Q: What does B3LYP-D4/C-PCM give for the first transition state in the aqueous oxidation of the Si-As bond of SiF3-AsH2 (a cluster model of arsenic-doped silicon) by peracetic acid (3 further explicit waters, etchant at 1 mol/L, multistep oxidation; at this point: Si-O forms and H transfer)?
A: The Si-As distance (bond to the leaving group) is 2.355 Å, the magnitude of the imaginary frequency is 244 cm-1, the Si-O distance (forming bond) is 2.088 Å and the angle between the forming bond and the bond to the leaving group is 87 degrees.